Simulation summary

gas-phase reaction SiHBr3 → SiBr2 + HBr / ωB97M(2)//PBE0-D3(BJ) (remark: not checked against measurements) / reaction enthalpy at 298 K 215.9 kJ/mol
the gas-phase protolysis RhCp(CO)2 + HI → RhI(CO)2 + CpH / r2SCAN-D4//ωB97X-D3(BJ) (remark: the same calculation in ωB97M-V missed its lab check on transition metals' reaction enthalpies) / reaction enthalpy at 298 K 70.7 kJ/mol
gas-phase reaction Si(CH3)3(OCH3) + cyclo[OSiH2OSiH2OSiH2OSiH2] → Si(CH3)3(OSiH2OSiH2OSiH2OSiH2OCH3), second reactant: a molecular model of a siloxane ring of four Si; surface modeled: silica / r2SCAN-D4//ωB97X-D3(BJ) (remark: not checked against measurements) / reaction enthalpy at 298 K -27.7 kJ/mol
gas-phase reaction InMe2(dmp) + H2O → InMe(OH)(dmp) + CH4, dmp: 3-dimethylaminopropyl / r2SCAN-D4//PBE0-D3(BJ) (remark: not checked against measurements) / reaction enthalpy at 298 K -81.7 kJ/mol
the gas-phase reaction Lu(OiPr)3 → LuH(OiPr)2 + Me2CO / CCSD(T)//PBE0-D3(BJ) (remark: not checked against measurements) / reaction enthalpy at 298 K 221.0 kJ/mol
reaction of InF3 with HCOOH to form In(HCOO)F2 and HF in the gas phase / r2SCAN-D4//ωB97X-D3(BJ) / reaction enthalpy at 298 K -63.3 kJ/mol
gas-phase reaction ZnBr2 + NH3 → ZnBr(NH2) + HBr / ωB97M-V//PBE0-D3(BJ) (remark: not checked against measurements) / reaction enthalpy at 298 K 118.8 kJ/mol / Gibbs energy of reaction at 298 K and 1 bar 114 kJ/mol / Gibbs energy of reaction at 500 K and 1 bar 109 kJ/mol / Gibbs energy of reaction at 700 K and 1 bar 103 kJ/mol
exchange reaction GaF3(g) + BH3(g) → GaHF2(g) + BH2F(g) / r2SCAN-D4//ωB97X-D3(BJ) (remark: not checked against measurements) / reaction enthalpy at 298 K -97.0 kJ/mol
the gas-phase reaction Rh(iPr-amd)3 + H2 → RhH(iPr-amd)2 + HiPr-amd, iPr-amd: N,N'-diisopropylacetamidinato / PBE0-D3(BJ) (remark: not checked against measurements) / reaction enthalpy at 298 K 52.6 kJ/mol / reaction entropy at 298 K and 1 bar 141 J/(mol K)
the gas-phase reaction CF2CCHC(CF2)OH → CF2CCCCF2 + H2O / ωB97M(2)//PBE0-D3(BJ) (remark: not checked against measurements) / reaction enthalpy at 298 K 131.5 kJ/mol
gas-phase reaction Cd(NEtMe)2 → CdH(NEtMe) + MeN=CHMe / ωB97M(2)//PBE0-D3(BJ) (remark: not checked against measurements) / reaction enthalpy at 298 K 50.7 kJ/mol
reaction of TaF5 with HI to form TaF4I and HF in the gas phase / CCSD(T)//ωB97X-D3(BJ) (remark: the same calculation in ωB97M-V missed its lab check on transition metals' reaction enthalpies) / reaction enthalpy at 298 K 46.5 kJ/mol